DFT results

* AuLaSe2 in Pnnm, no. 58: LDA+SOC (remark: doubtful: it includes the strain energy of another functional's geometry) heat of formation -1.16 eV/atom
* Ag2Sc4BiAsSe4 in C222: PET-OMat-S (machine-learned potential) heat of formation -0.83 eV/atom